Simulation summary

Calculations on ordered W0.25Mo0.75 (space group #166) with rSCAN yield a mean density of states in a window of roughly ±0.2 eV centred on E_F of 0.531 states/eV per atom and a Fermi velocity averaged over the Fermi surface of 8.040 10⁵ m/s.